Computed values

Cu3AsSe2S2 (#5) / r2SCAN meta-GGA / mass that the first step gives off as Se: 6.5 %
Ag2CdSiSe3S (#1) / r2SCAN meta-GGA / mass that the first step gives off as Se: 12.6 %
KTlSe3 (potassium thallium selenide) (#36) / r2SCAN meta-GGA / mass that the first step gives off as Se: 16.4 %